{"compound": "Li3RhH4", "space_group": "Cmcm", "method": "r²SCAN", "density [g/cm³]": 2.90, "energy above competing phases [meV/atom]": -15, "cohesive energy [eV/atom]": 2.91}
{"compound": "CeCo2Be2B4", "space_group": "Immm, No. 71", "method": "GGA-PBE", "net magnetic moment [μB/atom]": 0.00}